DFT results

free-standing HfO₂ slab (parent phase: polar orthorhombic Pca21, orientation: (110), cation layers: 8), polar axis c, with 1 HCl taken up on each face per 36 Å² cell
functional: r2SCAN+rVV10
remark: not checked against measurements
mean metal–ligand bond distance ⟨d⟩ in metal layer 1 numbered from the surface and averaged over the two faces: 2.126 Å
mean metal–ligand bond distance ⟨d⟩ in metal layer 2 numbered from the surface and averaged over the two faces: 2.125 Å
mean metal–ligand bond distance ⟨d⟩ in metal layer 3 numbered from the surface and averaged over the two faces: 2.126 Å
mean metal–ligand bond distance ⟨d⟩ in metal layer 4 numbered from the surface and averaged over the two faces: 2.130 Å